Computed values

Calculations on a Ge dangling bond (backed by two Si and one Ge) near the interface of SiO2 on relaxed Si0.75Ge0.25(001) (1.4 Å into the Si0.75Ge0.25 from interface 1, total charge 0, reaction: Ge• + H2O → Ge-OH + H) with HISS + transition-state theory with a kT/h prefactor (remark: one path at one site in one model; the bonds that change differ from those named; the released atom ends up bonded, not free; more than one step, with one saddle converged; not checked against measurements) yield a base-10 logarithm of the zero-point-corrected forward rate in s⁻¹ at 125 °C of -9.2 and a base-10 logarithm of the zero-point-corrected forward rate in s⁻¹ at 400 °C of 0.1.

Calculations on the etch step *HfCl + HCl(g) → *HfCl-Cl + H (on 1 O), where Cl is shared with Hf (HCl splitting its H-Cl bond; once the site has reacted with 1 HCl) on bare monoclinic HfO2(001) (1.06 nm² cell) with rev-vdW-DF2//r2SCAN+rVV10 (remark: not checked against measurements; other bonds change too; the surface is metastable, as it has a lower form) yield a relative energy of the most energetically favourable product found for the same dissociation (separated reactants taken as zero, bonding possibly unlike that in the equation) of -1.21 eV.

With transition-state theory on r2SCAN+rVV10, we obtain for the reaction Al-O-H* + Sn(NMe2)4 → Al-O-Sn(NMe2)3* + HNMe2 (next cycle's ligand exchange; following O-H* + AlMe3 → O-AlMe2* + CH4 and then O-AlMe2* + H2O → O-AlMe(OH)* + CH4 and then O-AlMe(OH)* + H2O → O-Al(OH)2* + CH4; the grafted Al is bonded to one O and one OH of the surface) on α-cristobalite SiO2(101) with a single-silanol density of 4.9 nm⁻² (lateral cell size 1.63 nm²) (remark: this method missed its lab check on barriers; a barrierless path may exist; a lower path may exist; the products lie above the transition state; the starting surface has a lower form) a log10 surface reaction rate constant (s⁻¹, from the adsorbed state, 100 °C) of 11.4, a log10 surface reaction rate constant (s⁻¹, from the adsorbed state, 200 °C) of 11.7, a log10 surface reaction rate constant (s⁻¹, from the adsorbed state, 300 °C) of 11.9 and a log10 surface reaction rate constant (s⁻¹, from the adsorbed state, 400 °C) of 12.0.

With GGA-PBEsol, we obtain for NaCl (sodium chloride) (#225) (stretched along [110], otherwise unconstrained) a true axial stress σt under 15% tensile strain of 3.92 GPa, a true axial stress σt under 17.5% tensile strain of 4.31 GPa and a true axial stress σt under 20% tensile strain of 4.65 GPa.

With LAK + Landauer transport, we obtain for C at the Σ = 5 (310)[001] symmetric tilt grain boundary in bcc W (at interstitial sites, 3.15 atoms nm⁻² of solute) (remark: the same calculation in r2SCAN missed its lab check on pure metals' clean boundaries; the solute changed the boundary's structure; may not be converged) an excess specific resistance relative to the clean boundary of 0.51 fΩ m², an AR of 1.80 fΩ m², a mean reflection coefficient for electrons of 57.9 % and a conductance per area from the Landauer formula of 0.3224 ×10¹⁵ S/m².

With PBEsol (partly with r2SCAN force constants) + T-matrix and Boltzmann transport, we obtain for Mo substituting for In in zincblende indium arsenide (defect charge +1, spin moment 2 μB, phonon-electron scattering not included) (remark: the same calculation in r2SCAN missed its lab check on dopants that give free carriers; the defect's scattering is probably a little low; leaves out scattering by the defect's spin or reorientation; the host's gap nearly or wholly closes in this functional) a lattice thermal conductivity (LTC) with 1 × 10^17 defects/cm^3 at T = 300 K of 20.8 W/mK, a lattice thermal conductivity at 300 K for a defect concentration of 1 × 10¹⁸ cm⁻³ of 20.7 W/mK, a lattice thermal conductivity at 300 K for a defect concentration of 1 × 10¹⁹ cm⁻³ of 19.7 W/mK, a lattice thermal conductivity at 300 K for a defect concentration of 1 × 10²⁰ cm⁻³ of 14.6 W/mK and a κL at 300 K with 1 × 10²¹ defects/cm³ of 7.71 W/mK.

With HSE, we obtain for the complex formed by Zn substituting for Ga and N substituting for O in β-gallium oxide (#12) (charge +2, spin 1, on the Ga site with 4 O at a mean 1.84 Å and the O site with 3 Ga at a mean 1.91 Å, about C1 symmetry, nucleus: O with 2 Ga at 1.81 to 1.89 Å and 1 Zn at 1.86 Å, 2.96 Å from the atom with the most spin) (remark: the ground state is unsure) a ¹⁷O hyperfine coupling (Axx + Ayy + Azz)/3 of -4.89 MHz, an electron–nuclear dipolar coupling constant T for ¹⁷O (A∥ = A_iso + 2T) of -2.27 MHz, a quadrupolar coupling constant χ of oxygen-17 of 6.20 MHz, an asymmetry of the EFG tensor of 0.39, a N↑ − N↓ in the atom's Voronoi cell of 0.023 electrons and a s-orbital spin population in the atom's PAW sphere of 0.001 electrons.

Calculations on the gas-phase reaction Li(C5Me5) → Li + C5Me5 with a collision-limit estimate on CCSD(T)//PBE0-D3(BJ) (remark: not checked against measurements) yield an upper bound on log10(k∞/s⁻¹) at 200 °C of -17.1, an upper bound on log10(k∞/s⁻¹) at 300 °C of -11.1 and an upper bound on log10(k∞/s⁻¹) at 400 °C of -7.0.